Computed values

tellurobismuthite (bismuth telluride), Ni_Bi center; r2SCAN+rVV10; distance between Ni and its nearest neighbor Te in the +1 charge state 2.62 Å; off-center displacement of Ni (charge state +1) 0.39 Å; distance between Ni and its nearest neighbor Te in the 0 charge state 2.62 Å; off-center displacement of Ni (charge state 0) 0.28 Å; distance between Ni and its nearest neighbor Te in the -1 charge state 2.73 Å; off-center displacement of Ni (charge state -1) 0.19 Å